Computed values

Crystal	Space group	Functional	Remark	net spin moment [μB per atom]
CoThN	Cmcm	r2SCAN meta-GGA	the magnetic order is undecided	0.49
BiAu3I6	P-1	r²SCAN+rVV10	-	0.00
Li2CuN	Pbcm	HSE06 hybrid DFT	-	0.00
AlMoCl6	P-1	r²SCAN+rVV10	-	0.00